Experiment gives ZnS (sphalerite, F-43m) a band gap of 3.8 eV (p-type). PBEsol gives a zinc blende ZnS(110) slab (No. 216) (7.6-Å-thick slab) a computed energy gap of 2.46 eV.
Measurements on SiC (F-43m) find a band gap of 2.36 eV (3C, 300 K). HSE06@PBE predicts that 3C-SiC (No. 216) has a computed energy gap of 2.26 eV.